Calculated properties

Q: What does MACE-MPA-0 (machine-learned potential) give for 3C-SiC (space group F-43m)?
A: The energy difference ΔE with respect to the P63mc phase is -1.26 meV atom⁻¹.